Calculations on an O vacancy with added 2 H near the interface of SiO2 on the polar faces of 4H-SiC (d = 3.1 Å into a-SiO₂ from interface 1, 4H-SiC(0001) Si face / a-SiO₂) with HISS (remark: one site in one model; a metastable level in HSE06; the passivant doesn't stay bonded at the defect; the same calculation in HSE06 missed its lab check) yield a position of the +4/+3 charge transition level relative to the valence-band maximum of 4H-SiC of 0.47 eV.